Calculated properties

Within HSE06+D3(BJ), a Se vacancy with added 2 F near the interface of amorphous HfO2 on monolayer WSe2 (at a depth of 1.6 Å in single-layer WSe2 from interface 1) (remark: one site in one model; shallow levels aren't counted) is found to have a charge state of lowest formation energy for E_F at the WSe2 monolayer VBM of 0.00 e and an equilibrium charge state (E_F at the 1L-WSe2 CBM) of -2 e.
a Se vacancy near the interface of h-BN on monolayer WSe2 (1.6 Å inside the 1L-WSe2 from interface 2, site with 3 bonds to W) was studied in HISS (remark: one site in one model; shallow levels aren't counted), where its charge state of lowest formation energy for E_F at the WSe2 monolayer VBM equals 0.00 e and its equilibrium charge state (E_F at the 1L-WSe2 CBM) equals -1 e.